Calculated properties

Compound	System	Method	Remark	Result
non-crystalline SiO2 with 4.1 surface OH groups per square nanometer	reaction [C4H12NSi]* + Mo(C6H6)2 → [C4H12NSi]Mo(C6H6)* + C6H6 at a full inhibitor layer of bis(dimethylamino)dimethylsilane (bound by SiMe2(NMe2)2 + H* → SiC4H12N* + C2H7N; 2.1 per nm²), less one molecule per cell,, slab cell with a surface area of 1.45 nm²	optB88-vdW//r2SCAN+rVV10	not checked against measurements; from a constrained structure, not a true saddle; one patch of a glass that a learned potential made; the reference layer relaxed to a lower form; the slab has a lower form	reaction barrier from the adsorbed state 2.58 eV
Si(111) capped by a monolayer of Cl, one on each topmost Si	etch step (*Si)2SiCl2 → the surface without it + SiCl2(g) (SiCl2 leaving; once the site has reacted with 1 HCl), A = 1.15 nm² per surface cell	HSE06-D3(BJ)//r2SCAN+rVV10	r2SCAN+rVV10 missed its lab check on barriers; includes the strain of a crowded layer	activation energy Ea 1.99 eV; Ea,reverse relative to an intermediate 0.18 eV; overall energy barrier, desorption included (largest energy rise from any state to any later state) 2.41 eV